Simulation summary

Task: estimate the DD-PBE0 on HSE06 geometries result for the Cu interstitial (Cuᵢ) in α-aluminum oxide (space group R3̄c) (charge 0, spin 1/2, about C1 symmetry, nucleus: Al with 5 O at 1.79 to 2.21 Å and 1 Cu at 2.12 Å, with the most spin) (remark: this charge is never the stable one).
Answer: e²qQ/h of ²⁷Al -19.9 MHz and net unpaired spin inside the atomic Voronoi polyhedron 0.271 electrons